DFT results

Si(001)–SiO₂ interface model 3, Si vacancy (charge -2; 3.4 Å into the Si from the interface; nearest its centre are Si at 0.8 Å, Si at 2.1 Å and Si at 2.2 Å) in a stack / PBEsol on HSE06 geometries (remark: atoms' shifts narrowly missed their lab check; one small model of the interface) / initial-state Si 2p binding-energy shift caused by the defect (one atom 3.7 Å from the defect's centre, the 4th highest in value of 4 sorts there): -1.09 eV / initial-state Si 2p binding-energy shift caused by the defect (mean over 2 atoms 3.7 Å from the defect's centre, the 3rd highest in value of 4 sorts there): -0.55 eV / initial-state Si 2p binding-energy shift caused by the defect (one atom 3.7 Å from the defect's centre, the 2nd highest in value of 4 sorts there): -0.46 eV / initial-state Si 2p binding-energy shift caused by the defect (one atom 3.7 Å from the defect's centre, the highest in value of 4 sorts there): -0.36 eV / initial-state Si 2p binding-energy shift caused by the defect (one atom 3.8 Å from the defect's centre, the 3rd highest in value of 3 sorts there): -0.79 eV / initial-state Si 2p binding-energy shift caused by the defect (one atom 3.8 Å from the defect's centre, the 2nd highest in value of 3 sorts there): -0.64 eV